First-principles data

PtCu (Pm-3m, No. 221) by PBEsol (remark: doubtful: it includes the strain energy of another functional's geometry) => formation enthalpy -0.1 eV atom⁻¹
PbZnS2 (I4/mcm, No. 140) by PBE => formation enthalpy -0.5 eV atom⁻¹
NbSiC2 (P3m1, No. 156) by PW91 => formation enthalpy 0.0 eV atom⁻¹
AgIn2Ge2 (I41/amd) by PET-OMAD-S (machine-learned potential) => formation enthalpy 0.2 eV atom⁻¹
RbCuSe (F-43m, No. 216) by SevenNet-l3i5 (machine-learned potential) => formation enthalpy 0.0 eV atom⁻¹
Ta2Nb4AsP5 (Cm, No. 8) by PBEsol => formation enthalpy -1.0 eV atom⁻¹
MnSnO4 (Cmmm, No. 65) by LDA => formation enthalpy -1.9 eV atom⁻¹
ordered CoNiGe0.5Si1.5 (Pm, No. 6) by PBEsol => formation enthalpy -0.6 eV atom⁻¹
CuH4NiO4 (P-1, No. 2) by r²SCAN+rVV10 (remark: doubtful: it includes the strain energy of another functional's geometry) => formation enthalpy -1.0 eV atom⁻¹
ordered Cd0.75Hg0.25Se (R-3m, No. 166) by MACE-MPA-0 (machine-learned potential) => formation enthalpy -0.4 eV atom⁻¹
CSi5N8 (R-3m, No. 166) by LDA (remark: doubtful: it includes the strain energy of another functional's geometry) => formation enthalpy -0.8 eV atom⁻¹
RbVMnO6 (Imma, No. 74) by RPBE => formation enthalpy -1.5 eV atom⁻¹
ordered Si0.5Ge0.5 (I-4m2, No. 119) by r2SCAN (remark: doubtful: it includes the strain energy of another functional's geometry) => formation enthalpy 0.4 eV atom⁻¹
anti-CdI2-type Ti2O by MS2 (remark: doubtful: it includes the strain energy of another functional's geometry) => formation enthalpy -1.9 eV atom⁻¹
MnFeCo (I4mm, No. 107) by MACE-MPA-0 (machine-learned potential) => formation enthalpy 0.0 eV atom⁻¹
GeSi5 (P3m1, No. 156) by r2SCAN (remark: doubtful: it includes the strain energy of another functional's geometry) => formation enthalpy 0.0 eV atom⁻¹
CaSrSn2O6 (P4/mmm) by MACE-MPA-0+D3(BJ) (machine-learned potential) => formation enthalpy -2.4 eV atom⁻¹
ordered Si0.5Ge0.25Sn0.25 (P3m1, No. 156) by PBEsol => formation enthalpy 0.1 eV atom⁻¹
Sr5Sb3O12 (P-1, No. 2) by PBE => formation enthalpy -2.2 eV atom⁻¹
FePtMn2 (F-43m, No. 216) by WC (remark: doubtful: it includes the strain energy of another functional's geometry) => formation enthalpy 0.0 eV atom⁻¹
La3Pt3As4 (I-43d, No. 220) by MS2 (remark: doubtful: it includes the strain energy of another functional's geometry) => formation enthalpy -1.1 eV atom⁻¹
ZrMoSe5 (I4mm) by PBEsol => formation enthalpy -0.2 eV atom⁻¹
Y2Sc3AlN6 (C2/m) by r2SCAN => formation enthalpy -1.8 eV atom⁻¹
HfSi2 (Fm-3m, No. 225) by r2SCAN => formation enthalpy 0.3 eV atom⁻¹
AuAg9InBi (Pm, No. 6) by PBEsol => formation enthalpy 0.0 eV atom⁻¹
Pb3Si3N8 (C2, No. 5) by PET-OMat-S (machine-learned potential) => formation enthalpy 0.1 eV atom⁻¹
yellow-phase CsSnI3 (Pnma) by PBEsol => formation enthalpy -1.1 eV atom⁻¹
ScGaAl2O6 (R3, No. 146) by MACE-MPA-0+D3(BJ) (machine-learned potential) => formation enthalpy -3.1 eV atom⁻¹
PbSi (I-4m2, No. 119) by PBEsol (remark: doubtful: it includes the strain energy of another functional's geometry) => formation enthalpy 0.5 eV atom⁻¹
La4N2O3 (Pnnm, No. 58) by PBE => formation enthalpy -2.4 eV atom⁻¹
Cd6HgTe7 (R3m, No. 160) by RPBE => formation enthalpy -0.4 eV atom⁻¹
ordered Cd0.75Zn0.25O (P-6m2, No. 187) by MACE-MPA-0 (machine-learned potential) => formation enthalpy -1.2 eV atom⁻¹